Computed values

- Ru6Ir (P-3m1, #164), +1.6% biaxial strain in the (10-10) plane: GFN1-xTB (tight binding) E(ε) − E(0) 10.57 meV atom⁻¹, mean biaxial stress (tension positive) 6.615 GPa
- Ta5NbN6 (Cm, #8), -1% uniaxial strain along [010]: DFT-PBE unit cell dimension a 10.49 angstrom, b lattice parameter 5.788 angstrom, c 5.245 angstrom, mass per unit volume 13.03 g/cm³, average nearest-neighbor distance 2.091 angstrom, min. N–1NN distance 2.052 angstrom
- Cs4PbSnSe6 (Cm, #8), +1% biaxial strain in the (001) plane: DFT (LDA) volume 37.5 Å³/atom
- LiAgH2 (I4_1/amd, #141): PET-MAD-S 1.6 (machine-learned potential) (remark: doubtful: it relaxed to a cell whose proportions differ from the given one's by over 8%) formation energy from the elements -0.06 eV atom⁻¹
- CuZr (Cm, #8), -2.4% biaxial strain in the (100) plane: DFT-PBE D(E) averaged from about 0.2 eV below to about 0.2 eV above E_F 0.956 states/eV per atom
- BaSrTi2O6 (R3m), -2.4% biaxial strain in the (0001) plane, other dimensions held: optB88-vdW (remark: doubtful) directionally averaged hole effective mass (harmonic mean) 1.246 m0
- rock-salt SrO (Fm-3m, #225), at 6 GPa: DFT-PBE calculated band-gap energy 3.26 eV [observed: SrO (Fm-3m) at ambient pressure: band gap 5.8 eV]
- ZrTaTi2Si4 (Pmm2, #25), at 12 GPa: DFT-PBEsol volume 14.3 Å³/atom
- Ga4SbAs3 (P-43m): DFT-r2SCAN compression modulus 67 GPa
- B2 FeAl: AM05 net magnetization 0.33 μB/atom
- cubic Ca3PCl3: DFT-PBEsol directionally averaged hole effective mass (harmonic mean) 0.410 m0
- VOCl, two-dimensional (2D) nanosheet: DFT-PBEsol WF 5.20 eV